First-principles data

D019 Mg3Sn
functional: DFT-PBEsol
lowest q = 0 optical phonon frequency ν_opt (minus sign if imaginary): 80.26 cm^-1

monoclinic GaNbO4 (100) in C2/m, #12, film 6.0 angstroms in thickness
functional: DFT-r2SCAN
ionisation energy: 7.89 eV

Nb2O5 in Cmcm
functional: HSE06@PBE
theoretical electronic band gap: 4.61 eV
experimental value: Nb2O5 (phase not stated): band gap 3.49 eV

InAl2Sb3 in Imm2
functional: HSE06@PBE
theoretical electronic band gap: 1.44 eV

orthorhombic Y2S3 in Pbcn, #60
functional: DFT-PBEsol
incompressibility: 76 GPa

monoclinic BiSb3Se2Te4 in Cm, #8
functional: PET-MAD-S 1.6+D3(BJ) (machine-learned potential)
lowest q = 0 optical phonon frequency ν_opt (minus sign if imaginary): 40.96 cm^-1

monoclinic In4Se3S in C2/m, #12, 2D sheet, 2 ML
functional: DFT (LDA)
CBM depth below vacuum: 4.88 eV

tetragonal Na8Li4Mn2BrCl15 in P-4m2, #115
functional: DFT-PBEsol
largest atomic spin magnetic moment: 4.446 μB

ZrNbC2 in R-3m, (11-20) surface, 6.4 Å film
functional: DFT-PBE
remark: doubtful: it includes the strain energy of another functional's geometry
γ_surf: 3.10 J m⁻²

rhombohedral InTe in R3m, #160, 2D sheet, layer number N = 1
functional: DFT-HSE06
ionisation energy: 5.88 eV

cubic CeO2, La(Ce), La doping level: 25%
functional: DFT-PBEsol
length of lattice vector a: 5.461 Å
average distance from the dopant site to its 8 nearest neighbors: 2.428 Å
lattice volume change on a per-atom basis: 3.577 %

trigonal MgCd3Zn2Te6 in P3m1, #156
functional: PBE0@PBE
theoretical widest gap in the density of states around E_F: 2.372 eV
theoretical energy separation between the highest filled and lowest empty states: 2.372 eV

monoclinic SrZrNi4P4 in C2/m, #12, V(P)^{0} (site 1 of 2), pure-element reservoirs, 30-atom supercell
functional: DFT-r2SCAN
formation energy E_f: 2.34 eV

hexagonal BAs in P6_3/mmc, #194, 2D sheet, 3 ML
functional: DFT-HSE06
CBM depth below vacuum: 4.89 eV

zinc-blende SiGe (110), 21.8 Å layer with hydrogen surface passivation
functional: DFT-r2SCAN
CBM depth below vacuum: 3.56 eV

MgO (001), film 6.2 angstroms in thickness
functional: DFT-PBE
remark: doubtful: it includes the strain energy of another functional's geometry
γ_surf: 0.76 J m⁻²
experimental value: surface energy 1.2 J/m² (rock-salt, (001) face)

orthorhombic RuB2 (100) in Pmmn, #59, film 10.0 angstroms in thickness
functional: DFT-r2SCAN
workfunction: 5.00 eV

CsPbBrCl2 perovskite in P4/mmm, #123
functional: DFT-PBEsol
density: 4.396 g/cm^3
average nearest-neighbour interatomic distance: 3.066 Å
average bond length from Br to its 2 closest atoms: 2.945 Å
average bond length from Cl to its 2 closest atoms: 2.806 Å

CrBr2 in C2/m, sheet, 1 layer
functional: PBE+D3(BJ)
remark: not the ground state
cleavage energy E_cl: 0.25 J m⁻²

Mg6CdZnO8 in P4/mmm, As substituting for O (next to 6 Mg), 1 in 16
functional: r2SCAN+rVV10
theoretical widest gap in the density of states around E_F: 1.313 eV
theoretical energy separation between the highest filled and lowest empty states: 0.000 eV

CdZnSe2 in R3m
functional: DFT-PBE
remark: doubtful: it includes the strain energy of another functional's geometry
ΔH_f: -0.64 eV atom⁻¹

monoclinic InGaPAs in Pm, #6
functional: DFT-PBE
length of lattice vector a: 5.878 Å
cell length b: 4.131 Å
length of lattice vector c: 12.36 Å

hexagonal NbMoS4 in P-6m2, #187, Sb(S) (next to 3 Nb), Sb doping level: 6.25%
functional: rVV10
remark: doubtful: the average over energy may be far from the value at the Fermi level itself, and can even change the other way
near-Fermi-level density of states (DOS, window half-width ≈ 0.4 eV): 0.365 states/eV per atom

monoclinic HfSnO4 (010) in P2_1/m, #11, film 3.5 angstroms in thickness
functional: HSE06@PBE
ionisation energy: 9.01 eV

trigonal MgCdS2 (11-20) in P3m1, #156, film 8.2 angstroms in thickness
functional: HSE06@PBE
theoretical electronic band gap: 3.45 eV

hexagonal TaNb5N6 (10-10) in P-62m, #189, film 4.4 angstroms in thickness
functional: RPBE
workfunction: 3.23 eV

LuGa3O6 in Cm
functional: DFT-PBE
mean atomic volume: 12.1 A^3/atom

Ge4SSe3 in Pm
functional: DFT (LDA)
remark: doubtful: it includes the strain energy of another functional's geometry
ΔH_f: -0.24 eV atom⁻¹

wurtzite MgTe (10-10) in P6_3mc, #186, film 4.0 angstroms in thickness
functional: HSE06@PBE
theoretical electronic band gap: 3.60 eV
experimental value: bulk MgTe (β, wurtzite, P63mc): band gap 3.49 eV (direct)

monoclinic SnZnSi2O6 (001) in C2/c, #15, film 7.7 angstroms in thickness
functional: DFT-PBEsol
ionisation energy: 6.37 eV

orthorhombic Y3ScIn2N6 in Pmmm, #47
functional: MACE-MPA-0 (machine-learned potential)
mean atomic volume: 13.7 A^3/atom

rhombohedral Ti2CN (10-10) in R-3m, #166, film 3.5 angstroms in thickness
functional: DFT-PBE
average nearest-neighbour interatomic distance: 1.991 Å
vertical distance between the film's topmost and bottommost nuclei: 2.196 Å
minimum distance between any two atoms: 1.956 Å